{"formula": "MgYAg6", "sg": "C2/m", "case": "V_Y×, relative to the pure elements, supercell of 32 atoms", "xc": "HSE06", "remark": "doubtful: it includes the strain energy of another functional's geometry", "E_form [eV]": 2.12}
{"formula": "PtCu2Al2", "sg": "P3m1", "case": "V_Pt×, relative to the pure elements, supercell of 30 atoms", "xc": "LDA", "remark": "doubtful: it includes the strain energy of another functional's geometry", "E_form [eV]": 3.15}